First-principles data

With r²SCAN, we obtain for Ba2Pd4AgIn3 (space group P-4m2) an electrons per atom (filled shells, In 5s) of 1.4, a band centre from the Fermi level (filled shells, In 5s) of -5.57 eV, an electrons per atom (filled shells, In 5p) of 2.2 and a band centre from the Fermi level (filled shells, In 5p) of -2.37 eV.

With r²SCAN, we obtain for Pd2Cu5Ag (space group I4/mmm) an electrons per atom (filled shells, Pd 4d) of 9.5, a band centre from the Fermi level (filled shells, Pd 4d) of -2.77 eV, an electrons per atom (filled shells, Cu 3d) of 9.8, a band centre from the Fermi level (filled shells, Cu 3d) of -2.38 eV, an electrons per atom (filled shells, Ag 4d) of 9.8 and a band centre from the Fermi level (filled shells, Ag 4d) of -5.12 eV.

With r²SCAN, we obtain for Y3InB (space group Pm-3m) an electrons per atom (filled shells, B 2p) of 2.5 and a band centre from the Fermi level (filled shells, B 2p) of -1.05 eV.

With r²SCAN+rVV10, we obtain for Cd3Mn2Te5 (space group I-4m2) an electrons per atom (filled shells, Cd 4d) of 10, a band centre from the valence band top (filled shells, Cd 4d) of -8.17 eV, an electrons per atom (filled shells, Mn 3d) of 5.4, a band centre from the valence band top (filled shells, Mn 3d) of -2.76 eV, an electrons per atom (filled shells, Te 5s) of 1.9 and a band centre from the valence band top (filled shells, Te 5s) of -10.67 eV.

Calculations on CePt2Sn2 (space group P4/nmm) with r²SCAN yield an electrons per atom (filled shells, Ce 5d) of 2.0, a band centre from the Fermi level (filled shells, Ce 5d) of -2.43 eV, an electrons per atom (filled shells, Ce 4f) of 1.2, a band centre from the Fermi level (filled shells, Ce 4f) of -0.54 eV, an electrons per atom (filled shells, Pt 5d) of 9.1 and a band centre from the Fermi level (filled shells, Pt 5d) of -3.58 eV.

With r²SCAN, we obtain for Cr5B3 (space group I4/mcm) an electrons per atom (filled shells, Cr 3d) of 5.1, a band centre from the Fermi level (filled shells, Cr 3d) of -2.87 eV, an electrons per atom (filled shells, B 2p) of 2.6 and a band centre from the Fermi level (filled shells, B 2p) of -4.55 eV.

Calculations on Tl2AgCuCl6 (space group I4/mmm) with r²SCAN+U+rVV10 yield an electrons per atom (filled shells, Tl 6s) of 2.0, a band centre from the Fermi level (filled shells, Tl 6s) of -3.41 eV, an electrons per atom (filled shells, Tl 6p) of 0.7, an electrons per atom (filled shells, Ag 4d) of 9.5, a band centre from the Fermi level (filled shells, Ag 4d) of -3.61 eV and an electrons per atom (filled shells, Cu 3d) of 9.4.

With r²SCAN+rVV10, we obtain for Tl2Ac2NpS6 (space group C2/m) an electrons per atom (filled shells, Tl 6s) of 1.9, a band centre from the valence band top (filled shells, Tl 6s) of -3.97 eV, an electrons per atom (filled shells, Tl 6p) of 0.9, an electrons per atom (filled shells, Ac 6d) of 1.7, an electrons per atom (filled shells, Ac 5f) of 0.5 and a band centre from the valence band top (filled shells, Ac 5f) of -2.88 eV.

Calculations on MgAuZn4 (space group Cmcm) with r²SCAN yield an electrons per atom (filled shells, Au 5d) of 9.8, a band centre from the Fermi level (filled shells, Au 5d) of -5.39 eV, an electrons per atom (filled shells, Zn 3d) of 10 and a band centre from the Fermi level (filled shells, Zn 3d) of -7.66 eV.

With r²SCAN+rVV10, we obtain for C10H10Cl2N2Si (space group P-1) an electrons per atom (filled shells, N 2p) of 3.5, a band centre from the valence band top (filled shells, N 2p) of -5.41 eV, an electrons per atom (filled shells, H 1s) of 0.8, a band centre from the valence band top (filled shells, H 1s) of -4.74 eV, an electrons per atom (filled shells, Si 3p) of 1.8 and a band centre from the valence band top (filled shells, Si 3p) of -3.39 eV.

With r²SCAN+U, we obtain for CaBi4Cu3O12 (space group Im-3) an electrons per atom (filled shells, Bi 6s) of 1.4, a band centre from the Fermi level (filled shells, Bi 6s) of -9.14 eV, an electrons per atom (filled shells, Bi 6p) of 1.2, a band centre from the Fermi level (filled shells, Bi 6p) of -5.28 eV, an electrons per atom (filled shells, Cu 3d) of 9.2 and a band centre from the Fermi level (filled shells, Cu 3d) of -4.38 eV.

Calculations on Pd5In2 (space group Pnma) with r²SCAN yield an electrons per atom (filled shells, Pd 4d) of 9.4, a band centre from the Fermi level (filled shells, Pd 4d) of -2.65 eV, an electrons per atom (filled shells, In 5s) of 1.1, a band centre from the Fermi level (filled shells, In 5s) of -6.07 eV, an electrons per atom (filled shells, In 5p) of 1.9 and a band centre from the Fermi level (filled shells, In 5p) of -3.71 eV.

With r²SCAN, we obtain for Zr2Pd4In3 (space group P-3m1) an electrons per atom (filled shells, Zr 4d) of 2.9, a band centre from the Fermi level (filled shells, Zr 4d) of -2.61 eV, an electrons per atom (filled shells, Pd 4d) of 9.3, a band centre from the Fermi level (filled shells, Pd 4d) of -3.52 eV, an electrons per atom (filled shells, In 5s) of 1.1 and a band centre from the Fermi level (filled shells, In 5s) of -6.43 eV.

Calculations on Co2TiIn (space group P4/mmm) with r²SCAN yield an electrons per atom (filled shells, In 5p) of 2.6 and a band centre from the Fermi level (filled shells, In 5p) of -3.58 eV.

Calculations on Sc3Pd2Ge4 (space group C2/m) with r²SCAN yield an electrons per atom (filled shells, Sc 3d) of 1.9, a band centre from the Fermi level (filled shells, Sc 3d) of -2.03 eV, an electrons per atom (filled shells, Pd 4d) of 9.3, a band centre from the Fermi level (filled shells, Pd 4d) of -3.75 eV, an electrons per atom (filled shells, Ge 4s) of 1.4 and a band centre from the Fermi level (filled shells, Ge 4s) of -9.05 eV.

Calculations on Mg3RhZn8 (space group R3m) with r²SCAN yield an electrons per atom (filled shells, Rh 4d) of 8.8, a band centre from the Fermi level (filled shells, Rh 4d) of -2.09 eV, an electrons per atom (filled shells, Zn 3d) of 10 and a band centre from the Fermi level (filled shells, Zn 3d) of -8.02 eV.

With r²SCAN, we obtain for Li2Ag2ZnF6 (space group C2/m) an electrons per atom (filled shells, Ag 4d) of 9.9, a band centre from the valence band top (filled shells, Ag 4d) of -1.05 eV, an electrons per atom (filled shells, Zn 3d) of 10, a band centre from the valence band top (filled shells, Zn 3d) of -3.83 eV, an electrons per atom (filled shells, F 2p) of 5.8 and a band centre from the valence band top (filled shells, F 2p) of -3.45 eV.

With r²SCAN, we obtain for HfOsAs (space group P-62m) an electrons per atom (filled shells, Hf 5d) of 3.2, a band centre from the Fermi level (filled shells, Hf 5d) of -3.39 eV, an electrons per atom (filled shells, Os 5d) of 7.1, a band centre from the Fermi level (filled shells, Os 5d) of -3.05 eV, an electrons per atom (filled shells, As 4s) of 1.4 and a band centre from the Fermi level (filled shells, As 4s) of -13.26 eV.

With r²SCAN, we obtain for BYF (space group I-42m) an electrons per atom (filled shells, Ba 5p) of 5.9, a band centre from the valence band top (filled shells, Ba 5p) of -7.85 eV, an electrons per atom (filled shells, Y 4d) of 1.0, a band centre from the valence band top (filled shells, Y 4d) of -1.65 eV, an electrons per atom (filled shells, F 2p) of 5.6 and a band centre from the valence band top (filled shells, F 2p) of -0.95 eV.

Calculations on Ta5Nb4Pd (space group P4/mmm) with r²SCAN yield an electrons per atom (filled shells, Ta 5d) of 3.9, a band centre from the Fermi level (filled shells, Ta 5d) of -1.83 eV, an electrons per atom (filled shells, Nb 4d) of 4.3, a band centre from the Fermi level (filled shells, Nb 4d) of -1.77 eV, an electrons per atom (filled shells, Pd 4d) of 9.1 and a band centre from the Fermi level (filled shells, Pd 4d) of -4.09 eV.

With r²SCAN+U, we obtain for CuHBS3O12 (space group P-1) an electrons per atom (filled shells, Cu 3d) of 9.1, a band centre from the valence band top (filled shells, Cu 3d) of -3.11 eV, an electrons per atom (filled shells, H 1s) of 0.4, a band centre from the valence band top (filled shells, H 1s) of -8.62 eV, an electrons per atom (filled shells, B 2p) of 1.1 and a band centre from the valence band top (filled shells, B 2p) of -7.92 eV.

Calculations on Ti2Ta4Ga3C3 (space group C2/c) with r²SCAN yield an electrons per atom (filled shells, Ti 3d) of 2.8, a band centre from the Fermi level (filled shells, Ti 3d) of -2.69 eV, an electrons per atom (filled shells, Ta 5d) of 3.9, a band centre from the Fermi level (filled shells, Ta 5d) of -3.54 eV, an electrons per atom (filled shells, Ga 4s) of 1.2 and a band centre from the Fermi level (filled shells, Ga 4s) of -6.60 eV.

Calculations on Rb2AgAuCl6 (space group I4/mmm) with r²SCAN+rVV10 yield an electrons per atom (filled shells, Cl 3p) of 5.5 and a band centre from the valence band top (filled shells, Cl 3p) of -2.87 eV.

With r²SCAN, we obtain for RbCrP2O5S2 (space group C2) an electrons per atom (filled shells, O 2p) of 4.9, a band centre from the valence band top (filled shells, O 2p) of -4.22 eV, an electrons per atom (filled shells, S 3p) of 4.6 and a band centre from the valence band top (filled shells, S 3p) of -1.95 eV.